First-principles data

With LDA, we obtain for Mo1 Sb1 Zn1 (I4mm) a calculated band gap of 0.0 eV.
With HLE16, we obtain for Li1 Na5 Sb2 (P4/mmm) a calculated band gap of 0.8 eV.
Calculations on In3AlAs3Sb (Pmm2) (at 1.5 GPa) with r²SCAN yield a calculated band gap of 0.3 eV.
With HSE06, we obtain for Al2 Ga3 In1 N6 (P3m1) a calculated band gap of 2.3 eV.
With PBEsol+D3(BJ), we obtain for N6 Zn1 (P2₁/c) (-1.5% uniaxial strain along [010]) a calculated band gap of 3.5 eV.
Calculations on Br5 I1 Rb2 Zr1 (I4mm) with evGW@r2SCAN yield a calculated band gap of 5.5 eV.
Calculations on Bi2 La1 Li1 (P4/nmm) (on the lattice of LaPdBi2) with vdW-DF-cx yield a calculated band gap of 0.0 eV.
With r2SCAN+D3(BJ)-ATM, we obtain for LuGaAl2Se6 (R3m) a calculated band gap of 0.9 eV.
With RS-DDH, we obtain for Se4 Sn1 Zn2 (I4̄) a calculated band gap of 1.7 eV.
With HSE06, we obtain for Hg1 K2 Te1 (Fm3̄m) a calculated band gap of 2.4 eV.
With HSE06, we obtain for Cd1 Pb1 Sn2 Te4 (P2/m) a calculated band gap of 0.0 eV.
Calculations on Al2 As1 In2 P2 Sb1 (P1) with evGW0@r2SCAN yield a calculated band gap of 1.7 eV.
Calculations on Ba2 Cd1 O3 (Immm) with SCAN yield a calculated band gap of 2.2 eV.
With HISS, we obtain for Al3 Cu2 La1 (P6/mmm) a calculated band gap of 0.0 eV.
Calculations on Ba2 Ca1 Sr1 Te4 (I4/mmm) with HSE06 yield a calculated band gap of 2.4 eV.
With HSE06, we obtain for Ag1 Pd2 Zn1 (Fm3̄m) (at 12 GPa) a calculated band gap of 0.0 eV.
With HSE06, we obtain for Mo1 Si1 Ta1 (Fmmm) a calculated band gap of 0.0 eV.
Calculations on Ge3 Si3 Sn2 (Pm) with HSE06 yield a calculated band gap of 0.5 eV.
Calculations on Ba1 N8 O1 Si6 (Imm2) (-1.2% biaxial strain in the (001) plane) with SCAN+rVV10 yield a calculated band gap of 4.8 eV.
Calculations on Ruddlesden-Popper Ba₂ZrO₄ (I4/mmm) (-4.5% biaxial strain in the (001) plane, other dimensions held) with evGW@r2SCAN yield a calculated band gap of 5.1 eV.
With B3LYP, we obtain for Cd1 Mg2 O4 Zn1 (P4mm) (-4.5% biaxial strain in the (001) plane, other dimensions held) a calculated band gap of 2.4 eV.
Calculations on Co1 Cu3 (R3̄m) with HSE12s yield a calculated band gap of 0.0 eV.
With LDA+SOC, we obtain for C4 Nb1 Ta5 (P4/m) (at 1.5 GPa) a calculated band gap of 0.0 eV.
Calculations on BSCl (P21/m) with DD-PBE0 yield a calculated band gap of 4.4 eV.
Calculations on O4 S2 Ti3 (C2/m) with vdW-DF2 yield a calculated band gap of 1.1 eV.
Calculations on cubic perovskite barium zirconium oxide with r2SCAN0 yield a calculated band gap of 5.9 eV. Measurements on it find a band gap of 5.3 eV (cubic perovskite).
Calculations on Au3 Cu1 (Pm3̄m) (-4.5% uniaxial strain along [111]) with LDA (VWN) yield a calculated band gap of 0.0 eV. In the lab, unstrained Au3 Cu1 (ordered L1_2, Pm-3m) shows a band gap of 0 eV (metallic, no gap).
Calculations on ZnAl2SeTe3 (P1) (-2.25% uniaxial strain along [001], other dimensions held) with HSE06 yield a calculated band gap of 2.5 eV.
With HSE06, we obtain for Mg2 Pb1 Ti1 (C2/m) a calculated band gap of 0.0 eV.
Calculations on Ba4 Hf3 O10 (I4/mmm) (at 2 GPa) with OFR2 yield a calculated band gap of 3.7 eV.
With LDA, we obtain for γ-MoC (P-6m2) (+3% biaxial strain in the (10-10) plane, other dimensions held) a calculated band gap of 0.0 eV. Experiment gives unstrained MoC (NaCl type, Fm-3m) a band gap of 0 eV (a metal, no gap).
Calculations on Cd4 S2 Te3 Zn1 (R3m) with PBEsol (remark: doubtful: the gap is so narrow that the bands may be crossed or inverted) yield a calculated band gap of 0.1 eV.